Calculated properties

* o-hafnium dioxide (Pca2₁, No. 29), scandium substituting for hafnium neighboring nitrogen substituting for oxygen, charge +3, spin 1/2, on the O site with 3 Hf at a mean 2.10 Å, about C1 symmetry, nucleus: Sc with 6 O at 1.96 to 2.27 Å and 1 N at 2.29 Å, part of the defect, 2.29 Å from the atom with the most spin: HSE (remark: transition-metal guests' couplings missed their lab check; the electron may be partly the host's own) a_iso(⁴⁵Sc) -19.5 MHz, anisotropic hyperfine constant b of ⁴⁵Sc (A∥ = a + 2b) 3.56 MHz